Simulation summary

Compound & Case & Functional & Remark & Enthalpy at 298 K relative to the separated reactants [kJ/mol] \\
\hline
the reactant complex of the gas-phase silylation ReCl5 + SiH2Cl2 → Re(SiHCl2)Cl4 + HCl & triplet & PBE0-D3(BJ)//ωB97X-D3(BJ) (ωB97X-V for some structures) & not checked against measurements; strong spin-orbit coupling is left out & -14.4 \\
initial complex of MoH₂Cl₂ with BH₃ on the gas-phase ligand-exchange pathway to MoH₃Cl + BH₂Cl & triplet spin state & ωB97M-V//ωB97X-D3(BJ) & not checked against measurements & -151.2 \\
intermediate in the gas-phase ligand metathesis ScCl₃ + Ga(CH₃)₃ → Sc(CH₃)Cl₂ + Ga(CH₃)₂Cl & singlet, with both the reactant and the product bonds & r2SCAN-D4//ωB97X-D3(BJ) & not checked against measurements & -125.5 \\
pre-abstraction complex for Zn(C₂H₅)₂ + O → Zn(C₂H₄)(C₂H₅) + OH (gas phase) & triplet spin state & PW6B95-D3(BJ)//ωB97X-D3(BJ) & not checked against measurements & -121.0 \\
the reactant complex of the gas-phase ligand exchange RuH2Cl2 + SiH4 → RuH3Cl + SiH3Cl & triplet & PW6B95-D3(BJ)//ωB97X-D3(BJ) & not checked against measurements & -24.8 \\
the product complex of the gas-phase protolysis Sb(N(CH3)2)3 + N2H4 → Sb(N(CH3)2)2(NH2NH) + HN(CH3)2 & singlet & ωB97M-V//ωB97X-D3(BJ) & not checked against measurements & -25.3 \\
initial complex formed by RhCl₃ and SiH₂Cl₂ en route to Rh(SiHCl₂)Cl₂ and HCl via gas-phase silylation & spin singlet & ωB97M-V//ωB97X-D3(BJ) & not checked against measurements; a ground state's spin is unsure & -63.2 \\
the reactant complex of the gas-phase protolysis AlH(CH3)2 + PH3 → Al(CH3)2(PH2) + H2 & singlet & PBE0-D3(BJ)//ωB97X-D3(BJ) & not checked against measurements & -53.2 \\
reactant complex of the gas-phase oxidative addition MoHCp(CO)2 + SiH2Cl2 → MoH2(SiHCl2)Cp(CO)2 & spin singlet & ωB97M-V//ωB97X-D3(BJ) & not checked against measurements & -75.7 \\
an intermediate of the gas-phase ligand exchange Ni(acac)2 + Al(CH3)2Cl → Ni(acac)Cl + Al(acac)(CH3)2 & triplet, with both the old and the new bonds; acac: acetylacetonate & PW6B95-D3(BJ)//ωB97X-D3(BJ) & not checked against measurements; a ground state's spin is unsure & -149.0 \\
the reactant complex of the gas-phase oxidative addition CoH(PF3)3 + NH3 → CoH2(NH2)(PF3)3 & singlet & r2SCAN-D4//ωB97X-D3(BJ) & not checked against measurements & -141.4 \\
initial complex of SnH₃(CH₃) with BH₃ on the gas-phase ligand-exchange pathway to SnH₄ + BH₂CH₃ & spin singlet & r2SCAN-D4//ωB97X-D3(BJ) & not checked against measurements & -78.1 \\
product complex of the gas-phase ligand exchange Pt(MeCp)(CH3)3 + SiCl4 → Pt(MeCp)(CH3)2Cl + SiCl3CH3 & spin singlet & PBE0-D3(BJ)//ωB97X-D3(BJ) & not checked against measurements & -34.8 \\
the reactant complex of the gas-phase ligand exchange SiBr4 + AlI3 → SiBr3I + AlBrI2 & singlet & r2SCAN-D4//ωB97X-D3(BJ) & not checked against measurements & -18.5 \\
the reactant complex of the gas-phase ligand exchange Cu(dmap)2 + AlCl3 → Cu(dmap)Cl + Al(dmap)Cl2 & doublet; dmap: 1-dimethylamino-2-propoxide & r2SCAN-D4//ωB97X-D3(BJ) & not checked against measurements & -243.8 \\
the reactant complex of the gas-phase oxygen transfer Rh(EtCp) + N2O → RhO(EtCp) + N2 & triplet & r2SCAN-D4//ωB97X-D3(BJ) & not checked against measurements & -108.7 \\